Calculated properties

bare Ru(0001) versus amorphous Si3N4 with 4.3 NH2 and 4.3 NH per nm², initial uptake of bis(ethylcyclopentadienyl)ruthenium after the inhibitor thiophene (100 Pa; a layer with a one-molecule gap in each cell wherever it stays), precursor at 10 Pa
functional: transition-state theory on r²SCAN+rVV10 (no better than guessing on published processes)
remark: this method missed its lab check on sticking probabilities; first steps on ideal surfaces, not a film's selectivity; one patch of a glass that a learned potential made; the slab has a lower form; this approach missed its lab check on selectivity; uptake on Ru(0001) may be too high; uptake on Si3N4 is rough
log10 of the uptake rate on Ru(0001) over that on Si3N4 (150 °C): 24.2
log10 of the uptake rate on Ru(0001) over that on Si3N4 (250 °C): 20.5
log10 of the uptake rate on Ru(0001) over that on Si3N4 (350 °C): 17.8